1. carbon at an interstitial site near the interface of nitrided SiO2 with the polar basal faces of 4H-SiC, 5.5 Å into the amorphous SiO2 from interface 1, the Si face, (0001), of 4H-SiC against nitrided SiO2, bonded to 1 O + 1 Si at charge +2, bonded to 1 O + 2 Si at charge -1: HISS (remark: one site in one model; shallow levels aren't counted; includes a wider rearrangement of the stack; the defect moves or rebonds away from this site) stable charge state at the VBM of 4H-SiC 2 e, q(E_F = E_C), 4H-SiC -1 e